DFT results

Cu2As [P4/nmm, No. 129] was studied in DFT (r2SCAN) (remark: not checked against measurements), where its Fermi surface area summed over both spins equals 29.5 Å⁻², its mean Fermi velocity equals 8.44 ×10⁵ m/s and its density of states at the Fermi level equals 0.318 states/(eV atom).

Within DFT-PBEsol, L12 InMg3 (remark: not checked against measurements) is found to have a Fermi surface area summed over both spins of 33.9 Å⁻², a mean Fermi velocity of 11.8 ×10⁵ m/s and a density of states at the Fermi level of 0.407 states/(eV atom).

Sc3MgRu2 [P4/mmm] was studied in DFT-PBEsol (remark: not checked against measurements), where its Fermi surface area summed over both spins equals 25.6 Å⁻², its mean Fermi velocity equals 5.29 ×10⁵ m/s and its density of states at the Fermi level equals 0.618 states/(eV atom).

Within LAK, IrNb [Pmma, No. 51] (remark: not checked against measurements; the lattice has imaginary phonons at 295 K in one or more functionals) is found to have a Fermi surface area summed over both spins of 36.2 Å⁻², a mean Fermi velocity of 5.37 ×10⁵ m/s and a density of states at the Fermi level of 0.743 states/(eV atom).

Within DFT (r2SCAN), AuCu3-type In3Y [Pm-3m, No. 221] (remark: not checked against measurements) is found to have a Fermi surface area summed over both spins of 27.1 Å⁻², a mean Fermi velocity of 9.74 ×10⁵ m/s and a density of states at the Fermi level of 0.489 states/(eV atom).

theta-TaN [P-6m2, No. 187] was studied in r2SCAN (VASP) (remark: not checked against measurements), where its Fermi surface area summed over both spins equals 1.09 Å⁻², its mean Fermi velocity equals 4.38 ×10⁵ m/s and its density of states at the Fermi level equals 0.0250 states/(eV atom).

Ru2Si [Pnma] was studied in hybrid DFT (HSE06) (remark: not checked against measurements), where its Fermi surface area summed over both spins equals 24.0 Å⁻², its mean Fermi velocity equals 4.24 ×10⁵ m/s and its density of states at the Fermi level equals 0.572 states/(eV atom).

Within TASK, D022 TaNi3 [I4/mmm] (remark: not checked against measurements) is found to have a Fermi surface area summed over both spins of 22.8 Å⁻², a mean Fermi velocity of 5.42 ×10⁵ m/s and a density of states at the Fermi level of 0.346 states/(eV atom).

alpha-ThSi2-type LaSi2 [I41/amd] was studied in DFT (r2SCAN) (remark: not checked against measurements), where its Fermi surface area summed over both spins equals 21.3 Å⁻², its mean Fermi velocity equals 7.29 ×10⁵ m/s and its density of states at the Fermi level equals 0.458 states/(eV atom).

Within r2SCAN + spin-orbit coupling, Li2PtGa [F-43m] (remark: not checked against measurements) is found to have a Fermi surface area summed over both spins of 34.1 Å⁻², a mean Fermi velocity of 9.76 ×10⁵ m/s and a density of states at the Fermi level of 0.323 states/(eV atom).

Within hybrid DFT (HSE06), half-Heusler PdMgSb (remark: not checked against measurements) is found to have a Fermi surface area summed over both spins of 26.8 Å⁻², a mean Fermi velocity of 10.3 ×10⁵ m/s and a density of states at the Fermi level of 0.355 states/(eV atom).

Within RPBE, Heusler AlTiCu2 (remark: not checked against measurements) is found to have a Fermi surface area summed over both spins of 25.8 Å⁻², a mean Fermi velocity of 4.98 ×10⁵ m/s and a density of states at the Fermi level of 0.457 states/(eV atom).